r2SCAN+rVV10 run on LaC (C2/m, no. 12) finished: La 5d projected DOS at the Fermi level (states/eV per La atom) = 0.55, La 4f projected DOS at the Fermi level (states/eV per La atom) = 0.075, C 2p projected DOS at the Fermi level (states/eV per C atom) = 0.21
r2SCAN meta-GGA run on V5MoRu2 (I4/mmm, no. 139) finished: Re εr at 633 nm wavelength = -1.7, Im(ε) at 633 nm = 36